Simulation summary

crystal, case, method, remark, shift of the onset of the O K-edge absorption (relative to the same atom without the defect) [eV], shift of the centroid of the O K-edge absorption (relative to the same atom without the defect) [eV]
amorphous Ga-Zn-O with Ga:Zn = 1:1, "O atom (neighbours Zn at 1.98 Å (which has 4 O), Zn at 1.98 Å (4 O), Zn at 2.01 Å (4 O), Zn at 2.03 Å (4 O); 2.69 Å from the defect) at an O vacancy (charge +2; the missing O was bonded to 1 Ga and 2 Zn; nearest metals Zn at 1.9 Å, Ga at 2.4 Å, Zn at 2.4 Å, Ga at 2.7 Å and Zn at 2.8 Å)", r2SCAN with half a core hole, such values missed their lab check; a learned potential made the glass, 0.42, -0.07
Ga2O3 (amorphous), "O atom (of a hydroxyl; neighbours Ga at 1.83 Å (which has 4 O), Ga at 1.94 Å (4 O); H at 1.006 Å; 1.01 Å from the defect) at interstitial H (charge +1; as a hydroxyl; nearest metals Ga at 2.3 Å, Ga at 2.4 Å, Ga at 2.4 Å, Ga at 2.5 Å and Ga at 2.9 Å)", r2SCAN with a full core hole, such values missed their lab check; a learned potential made the glass, 2.22, 1.26
a-In–Ga–Zn–O with cation ratio In:Ga:Zn = 1:4:1, "O atom (of a hydroxyl; neighbours Ga at 1.90 Å (which has 4 O), Ga at 2.05 Å (5 O); H at 0.984 Å; 0.98 Å from the defect) at interstitial H (charge +1; as a hydroxyl; nearest metals Ga at 2.4 Å, Ga at 2.4 Å, Ga at 2.8 Å, Zn at 3.0 Å and Ga at 3.1 Å)", LAK with a full core hole on r2SCAN geometries, such values missed their lab check; a learned potential made the glass, 1.85, 0.55
amorphous Ga-Zn-O with Ga:Zn = 5:1, "O atom (neighbours Ga at 1.84 Å (which has 4 O), Ga at 1.95 Å (4 O), Ga at 2.09 Å (4 O); 1.99 Å from the defect) at an O vacancy (charge +2; the missing O was bonded to 3 Ga; nearest metals Ga at 1.7 Å, Ga at 2.4 Å, Ga at 2.7 Å, Ga at 2.9 Å and Ga at 3.2 Å)", r2SCAN with half a core hole, such values missed their lab check; a learned potential made the glass, -0.24, -0.56
amorphous In-Zn-O with In:Zn = 1:1, "O atom (of a hydroxyl; neighbours Zn at 2.13 Å (which has 4 O), In at 2.24 Å (6 O), In at 2.40 Å (5 O); H at 0.990 Å; 0.99 Å from the defect) at interstitial H (charge +1; as a hydroxyl; nearest metals Zn at 2.2 Å, In at 2.6 Å, In at 2.7 Å, In at 2.7 Å and In at 2.9 Å)", r2SCAN with a full core hole, such values missed their lab check; a learned potential made the glass, 1.67, 0.78
a-In–Ga–Zn–O with cation ratio In:Ga:Zn = 4:2:3, "O atom (of a hydroxyl; neighbours Ga at 2.11 Å (which has 6 O), In at 2.18 Å (6 O), In at 2.51 Å (6 O); H at 1.008 Å; 1.01 Å from the defect) at interstitial H (charge +1; as a hydroxyl; nearest metals Ga at 2.5 Å, In at 2.5 Å, In at 2.6 Å, Ga at 2.7 Å and In at 2.8 Å)", r2SCAN with half a core hole, such values missed their lab check; a learned potential made the glass, 1.47, 1.32
low-density non-crystalline InGaZnO4 (mass density 5.53 g/cm³), "O atom (neighbours Zn at 1.91 Å (which has 3 O), Ga at 1.93 Å (4 O), Zn at 2.12 Å (4 O), In at 2.26 Å (5 O); 2.48 Å from the defect) at an O vacancy (charge +2; the missing O was bonded to 2 In and 1 Zn; nearest metals In at 2.2 Å, In at 2.4 Å, Zn at 2.6 Å, Zn at 3.7 Å and Zn at 3.7 Å)", r2SCAN with a full core hole, such values missed their lab check; a learned potential made the glass, -0.28, -0.31
a-In–Ga–Zn–O with cation ratio In:Ga:Zn = 1:3:6, "O atom (of a hydroxyl; neighbours Zn at 1.94 Å (which has 4 O), Zn at 1.99 Å (5 O), Zn at 2.07 Å (5 O); H at 0.991 Å; 0.99 Å from the defect) at interstitial H (charge +1; as a hydroxyl; nearest metals Zn at 2.3 Å, Zn at 2.4 Å, Zn at 2.5 Å, Ga at 2.8 Å and Zn at 2.8 Å)", r2SCAN with half a core hole, such values missed their lab check; a learned potential made the glass, 2.45, 1.58